Formula	Space group	Theory	Average volume per atom [Å³ per atom]
AuRbF6	No. 148	PBEsol	16.1
GaCaSbS	No. 160	PET-OMat-S (machine-learned potential)	31.2